Calculated properties

formula	theory	remark	calculated band gap of Mo$_{0.5}$W$_{0.5}$Te$_{2}$ [eV]	calculated band gap of BiTeI [eV]
BiTeI/Mo$_{0.5}$W$_{0.5}$Te$_{2}$ bilayer	HSE06 with r2SCAN's spin-orbit shift	unreliable, as it has next to no gap	1.29	1.17